Simulation summary

B3LYP-D4/C-PCM with no outer waters gives the [Zr(C<sub>3</sub>H<sub>3</sub>O<sub>4</sub>)(OH)(H<sub>2</sub>O)<sub>4</sub>]²⁺ complex in water (pentagonal bipyramidal, singlet, ligand bound by 2 carboxyl O, protonated at carboxyl O; ligand, in any protonation state: malonate) a length of the O–H bond to the most positive H atom of 0.971 Å, an E<sub>ZPE</sub> of 463.1 kJ mol⁻¹ and a coordination number of the Zr center of 7.

B3LYP-D4/C-PCM with no outer waters predicts that aqueous [Mn(C10H12N2O8)(H2O)]²⁻ (pentagonal bipyramidal, sextet, ligand bound by 2 amine N and 4 carboxyl O; ligand, in any protonation state: ethylenediaminetetraacetate) has a length of the O–H bond to the most positive H atom of 0.969 Å, an E<sub>ZPE</sub> of 682.1 kJ mol⁻¹ and a coordination number of the Mn center of 7.

B3LYP-D4/C-PCM with no outer waters predicts that the Mg(C<sub>6</sub>H<sub>5</sub>O<sub>7</sub>)(OH)(H<sub>2</sub>O)<sub>2</sub>²⁻ ion in water solution (octahedral, singlet, ligand bound by 1 alcohol OH and 2 carboxyl O, protonated at coordinated alcohol O; ligand, in any protonation state: citrate) has a length of the O–H bond to the most positive H atom of 0.970 Å, an E<sub>ZPE</sub> of 467.3 kJ mol⁻¹ and a coordination number of the Mg center of 6.

B3LYP-D4/C-PCM with no outer waters predicts that [Mg(C<sub>6</sub>H<sub>5</sub>O<sub>2</sub>)(H<sub>2</sub>O)<sub>4</sub>]+ in aqueous media (octahedral, singlet, ligand bound by 1 phenolic O and 1 phenolic OH, protonated at coordinated phenolic O; ligand, in any protonation state: catecholate) has a length of the O–H bond to the most positive H atom of 0.970 Å, an E<sub>ZPE</sub> of 511.9 kJ mol⁻¹ and a coordination number of the Mg center of 6.

B3LYP-D4/C-PCM with no outer waters predicts that aqueous [Ru(C5H7O2)2(H2O)2]⁺ (octahedral, doublet, ligand bound by 4 carbonyl O; ligand, in any protonation state: acetylacetonate) has a length of the O–H bond to the most positive H atom of 0.973 Å, an E<sub>ZPE</sub> of 725.0 kJ mol⁻¹ and a coordination number of the Ru center of 6.

B3LYP-D4/C-PCM with no outer waters predicts that [FeBr(H<sub>2</sub>O)<sub>5</sub>]+ in aqueous media (octahedron, 2S+1 = 5) has a length of the O–H bond to the most positive H atom of 0.971 Å, an E<sub>ZPE</sub> of 318.6 kJ mol⁻¹ and a coordination number of the Fe center of 6.

B3LYP-D4/C-PCM with no outer waters gives [Hg(C<sub>2</sub>H<sub>8</sub>N<sub>2</sub>)(OH)(H<sub>2</sub>O)]+ in aqueous media (distorted seesaw, singlet, ligand bound by 2 amine N; ligand, in any protonation state: ethylenediamine) a length of the O–H bond to the most positive H atom of 0.970 Å, an E<sub>ZPE</sub> of 393.4 kJ mol⁻¹ and a coordination number of the Hg center of 4.